Computed values

acac(ads) + CH3CH2OH(ads) → Hacac(ads) + CH3CH2O(ads) on Co(0001), Hacac: acetylacetone (enol), acac: acetylacetonate / rev-vdW-DF2 (remark: not checked against measurements) / reaction energy with each species adsorbed separately -0.16 eV
conversion of adsorbed Ir(CH2CHCH2)(CO)3 and adsorbed oxygen into adsorbed Ir(CH2CCH2)(CO)3 and adsorbed OH on Ir(111) / RPBE//rev-vdW-DF2 (remark: this method puts whole depositions too far uphill; a bond is so stretched that an adsorbate may be little more than its pieces; a ligand is bound by another atom than usual) / reaction energy with each species adsorbed separately 0.02 eV
otherwise H-covered 4H-SiC(000-1), reaction SiCl2(g) → SiCl2* (addition to dangling bonds; one Si atom bonds to the bare site) at a bare C atom, a neighbouring C bears H, 0.98 nm² cell / rev-vdW-DF2//r2SCAN+rVV10 (remark: not checked against measurements) / reaction energy relative to the separated reactants -2.31 eV
cleavage of hydrogen from surface-bound SiH4, with SiH3 and H both staying adsorbed, on Mo5Si3(110) terminated by silicon / rev-vdW-DF2 (remark: not checked against measurements) / reaction energy with each species adsorbed separately -0.72 eV
RuAl(110) at a terrace F density of 1.0 per nm², etch step *AlF2 + *F → AlF3(g) (the Al is an adatom, and takes F from the terrace), 1.00 nm² cell / r2SCAN+rVV10 (remark: not checked against measurements; r2SCAN+rVV10's magnetism here may be an artefact) / net reaction energy after product desorption 1.48 eV / surface reaction energy before product desorption -0.37 eV / energy change on desorption of the gaseous product 1.85 eV / reaction energy with the product kept adsorbed in its lowest-energy geometry found -0.43 eV / desorption energy of the gaseous product from its lowest adsorbed form found 1.91 eV
amorphous Si3N4 surface with 4.3 NH2 nm⁻² and 4.3 NH nm⁻², reaction [C5H7O2]* + Ru(PhEt)(Et-chd) → [C5H7O2]Ru(PhEt)* + Et-chd (Ru(PhEt)(Et-chd) = (1-ethyl-1,4-cyclohexadiene)(ethylbenzene)ruthenium) at a full inhibitor layer of acetylacetone (enol) (bound by Hacac + NH2* → C5H7O2* + NH3; 3.4 per nm²), less one molecule per cell,, 1.16 nm² cell / optB88-vdW//r2SCAN+rVV10 (remark: not checked against measurements; its edge-sharing tetrahedra may be unusually reactive; one patch of a glass that a learned potential made; the slab has a lower form) / overall reaction energy, separated reactants to separated products 2.02 eV
otherwise H-terminated Si(001)-(2×1) with rebonded SB steps, reaction GeH2(g) → GeH2* (addition to dangling bonds; the Ge atom bridges the two sites) at two neighbouring rebonded atoms at a step's foot (bare Si and bare Si), 4.73 nm² cell / RPBE//r2SCAN+rVV10 (remark: not checked against measurements) / reaction energy relative to the separated reactants -2.91 eV
reaction Ti(C6H6)2* → Ti(cyclo[CCHCHCHCHCH])(C6H6)* + H* on Si-terminated C54-TiSi2(111) precovered with 15.4 Si per nm², 1.82 nm² cell / r2SCAN+rVV10//rev-vdW-DF2 (remark: this method puts whole depositions too far uphill; the surface itself rearranges; the layer rearranges into a lower form than its reference; the layer is metastable) / reaction energy with each species adsorbed separately -1.26 eV
reaction Ni(iPr-dad)* → Ni(CH3CH(CH3)NCHCHNC(CH3)CH3)* + H* on Ni(111), iPr-dad: 1,4-diisopropyl-1,4-diazabutadiene / r2SCAN+rVV10//rev-vdW-DF2 (remark: this method puts whole depositions too far uphill) / reaction energy with each species adsorbed separately -0.18 eV
dissociation of adsorbed CH3C(CH)N into adsorbed CH3C(C)N and H on Mo(321) / rev-vdW-DF2 (remark: not checked against measurements) / reaction energy with each species adsorbed separately -0.27 eV
SiCl3N(C(CH3)(NCH3))(CH3)* → SiCl2N(C(CH3)(NCH3))(CH3)* + Cl* on Si-terminated RhSi(011) (MnP-type, b < a < c) / r2SCAN+rVV10//rev-vdW-DF2 (remark: not checked against measurements; a lower, chelated state may have been missed) / reaction energy with each species adsorbed separately -1.83 eV
amorphous-phase MgSiO3, reaction Si-O + HF → Si-F + H-O of one molecule with one Si-O bond, mean over 3 typical bonds / r2SCAN+rVV10 (remark: this method missed its lab check on reaction energies; a learned potential made the glass; the search is unsure in glasses with a metal; many such bonds gave no path; at some sites the attacked bond doesn't fully break; at some sites the search may have missed a lower form) / energy of the product minus that of the free molecule plus the empty glass -0.40 eV
clean (111) facet of Cu, reaction thiophene → C4H3S* + H* (by C-H scission), 0.88 nm² cell / optB88-vdW//r2SCAN+rVV10 (remark: not checked against measurements) / reaction energy to the adsorbed products relative to the separated reactants (annealed surface) -0.09 eV
CH2CHCH2* -> CH2CCH2* + H* on IrSi(011) with Si termination, in the b < a < c setting / optB88-vdW//rev-vdW-DF2 (remark: not checked against measurements) / reaction energy with each species adsorbed separately 0.73 eV
amorphous Al2O3 with 7.2 OH/nm², reaction [C6H6N]* + MoCl5 → Cl* + [C6H6N]MoCl4 at a full inhibitor layer of aniline (bound by aniline + OH* → C6H6N* + H2O; 4.5 per nm²), 1.11 nm² cell / r2SCAN+rVV10 (remark: not checked against measurements; one patch of a glass that a learned potential made; the slab has a lower form) / overall reaction energy, separated reactants to separated products -0.49 eV
loss of one H atom from adsorbed CH3OH to the Al/Ni-terminated NiAl(110) surface, leaving CH2OH* and H* / RPBE//rev-vdW-DF2 (remark: not checked against measurements) / reaction energy with each species adsorbed separately 0.79 eV
silanol-terminated SiO2(101) in the α-cristobalite structure, α_OH = 4.9 OH/nm² (single silanols only), reaction O-AlMe2* + H2O + H2O → O-AlMe(OH)* + CH4 + H2O (co-reactant's ligand exchange; following O-H* + AlMe3 → O-AlMe2* + CH4; the grafted Al is bonded to one O and one OH of the surface), 1.63 nm² cell / r2SCAN+rVV10 (remark: not checked against measurements) / reaction energy ΔE, separated reactants → separated products -1.61 eV / reaction energy for the lowest-energy site found, between separated reactants and separated products -1.90 eV / E_rxn with the gaseous product still adsorbed, relative to the separated reactants -2.28 eV / desorption energy E_des of both volatile products 0.66 eV
reaction cyclo[CH(SiH2)CHCHCHCH]* → cyclo[CH(SiH)CHCHCHCH]* + H* on Ni/Si-terminated NiSi(010) (axes b < a < c) / RPBE//rev-vdW-DF2 (remark: not checked against measurements) / reaction energy with each species adsorbed separately -0.28 eV
otherwise clean Si(001)-2×1, reaction Cl* + H* → HCl(g) (recombinative desorption) at facing atoms of two dimer rows (Si-Cl and Ge-H), 2.36 nm² cell / r2SCAN+rVV10 (remark: not checked against measurements; a state with two lone dangling bonds may have a lower, spin-polarized form) / reaction energy including product desorption 2.29 eV / ΔE_rxn (adsorbed products, before desorption) 1.91 eV / ΔE_des of the gaseous product 0.39 eV
SiH3SiHSiH3* dissociation into SiH3SiH* and SiH3* on the Co/Si-terminated CoSi2(110) surface / rev-vdW-DF2 (remark: not checked against measurements; an adsorbate has partly split) / reaction energy with each species adsorbed separately -0.45 eV
disordered RuO2 on Ru(0001) with an OH density of 3.8 nm⁻² (ruthenium native-oxide model), reaction O-H* + RuO4 → O* and (RuO4·H)*, 1.57 nm² cell / optB88-vdW//r2SCAN+rVV10 (remark: not checked against measurements; its electronic state is in doubt; one patch of a glass that a learned potential made; other bonds change too) / reaction energy before product desorption, relative to the separated reactants -1.02 eV
I atom transfer from adsorbed SiClI3 to the Si-terminated (112) surface of tetragonal MoSi2, leaving SiClI2* / optB88-vdW//rev-vdW-DF2 (remark: not checked against measurements; an adsorbate has partly split) / reaction energy with each species adsorbed separately -0.34 eV
W(110) surface reaction step WF5(s) + AlH3F(s) → WHF5(s) + AlH2F(s), with (s) denoting an adsorbed surface species / optB88-vdW//rev-vdW-DF2 (remark: this method puts whole depositions too far uphill) / reaction energy with each species adsorbed separately 1.04 eV
clean Ge(100)-p(2×2) with buckled dimers, reaction Ge2H6 → GeH2(GeH3)* + H*, 1.28 nm² cell / HSE06-D3(BJ)//r2SCAN+rVV10 (remark: not checked against measurements) / reaction energy before product desorption, relative to the separated reactants -1.82 eV
organosilicate glass (SiCOH) with two methyl groups to three Si (modelled as Si27C18O45H54), reaction Si-CH3 + H2S → Si-SH + CH4 of one molecule with one Si-CH3 bond, mean over 3 typical bonds / rev-vdW-DF2 on r2SCAN+rVV10 geometries (remark: the same calculation in r2SCAN+rVV10 missed its lab check on reaction energies; the glass is a bond-switching model) / net reaction energy (zero at infinitely separated molecule and glass, byproduct evolved as free gas, exothermic negative) -0.62 eV
bare Ru(0001) facet, reaction SiHMe3 → SiMe3* + H* (dissociative adsorption), 1.01 nm² cell / RPBE//r2SCAN+rVV10 (remark: not checked against measurements) / reaction energy relative to the separated reactants -0.33 eV
the reaction Al(C2H5)2* → Al(C2H5)* + C2H5* on Al/Rh-terminated RhAl(110) / rev-vdW-DF2 (remark: this method puts whole depositions too far uphill) / reaction energy with each species adsorbed separately -0.21 eV
amorphous HfO2 with 6.7 OH/nm², reaction O-H* + HfCp(NMe2)3 → O-Hf(C5H5)(NMe2)2* + HNMe2 (HfCp(NMe2)3 = (cyclopentadienyl)tris(dimethylamido)hafnium) at a full inhibitor layer of benzenethiol (bound by PhSH + OH* → C6H5S* + H2O; 4.2 per nm²), 1.19 nm² cell / rev-vdW-DF2//r2SCAN+rVV10 (remark: not checked against measurements; a surface atom is drawn up, over an unknown barrier; one patch of a glass that a learned potential made; the separated products may be too high) / overall reaction energy, separated reactants to separated products 0.72 eV
conversion of adsorbed CH2CHC(O)CHCHCHC and adsorbed oxygen into adsorbed CH2CHC(O)CHCCHC and adsorbed OH on Rh(111) / r2SCAN+rVV10//rev-vdW-DF2 (remark: not checked against measurements; the slab's lower magnetic state isn't used) / reaction energy with each species adsorbed separately 0.27 eV
the reaction MoO(NH3)* → MoO(NH2)* + H* on Mo/N-terminated β-Mo2N(001) / optB88-vdW//rev-vdW-DF2 (remark: this method puts whole depositions too far uphill) / reaction energy with each species adsorbed separately -1.16 eV
ScF3(100) at its fivefold site, ligand transfer F* + Si(CH3)4 → CH3* + SiF(CH3)3, which hands CH3 to a top Sc atom (originally bonded to 5 F), 1.62 nm² cell / r2SCAN+rVV10 (remark: not checked against measurements; the product has a lower form) / overall reaction energy, separated reactants to separated products 1.60 eV / energy change on desorption of the gaseous product 1.51 eV
amorphous-phase InGaZnO4, reaction Ga-O + H2 → Ga-H + H-O of one molecule with one Ga-O bond, at one 1.84 Å bond picked for a low product, with the attacked Ga bonded to 4 O, and the leaving O to 2 Ga and 1 Zn at angles of 89° and 96° to the bond / r2SCAN+rVV10 (remark: this method missed its lab check on reaction energies; a learned potential made the glass; other bonds change too; the search is unsure in glasses with a metal; reducing the cations instead may be far more favourable) / energy of the product minus that of the free molecule plus the empty glass -0.17 eV